Computed values

formula, symmetry, case, method, remark, cell volume per atom [Å³/atom]
V12W2SiGe, Fm-3, -, r2SCAN, -, 13.6
CsAsH4, C2, -, PBEsol, -, 18.9
Ru3Ge, Pm-3m, -, rVV10, doubtful, 14.5
Ag3Au3In2, C2, -, r2SCAN, -, 18.4
BaAl2SnO6, P4/mmm, P = 12 GPa, PET-OMat-S (machine-learned potential), -, 10.4
AuSi4P2, C2/m, -, r2SCAN, -, 17.9
SrPbW2O8, I-4, -, PBEsol, -, 14.7
Sc2In3AlN6, P3m1, +3.6% biaxial strain parallel to (0001), PBEsol, -, 12.0